Simulation summary

With DFT-r2SCAN, we obtain for ZrNiGe (P4/nmm) an enthalpy of formation of -0.80 eV atom⁻¹.